Computed values

Q: What does HSE06 on r2SCAN geometries give for an O atom (bonded to 4 Zn at 1.95 to 2.07 Å) in amorphous Ga-Zn oxide (Ga:Zn = 1:5) (defect-free, quenched sample 1) (remark: such values missed their lab check; a learned potential made the glass)?
A: The electric quadrupole coupling constant C_Q of the O-17 nucleus is -1.73 MHz.